diamond cubic Si in Fd-3m, interstitial B, charge 0, spin 1/2, about Cs symmetry, nucleus: Si with 4 Si at 2.35 to 2.36 Å, 5.61 Å from the atom with the most spin, mean of 2 alike by DD-PBE0 on HSE06 geometries (remark: this charge is never the stable one; the isotropic part lacks core polarization) -> ²⁹Si a_iso -23.3 MHz, silicon-29 dipolar hyperfine coupling constant (A∥ − A_iso)/2 -2.20 MHz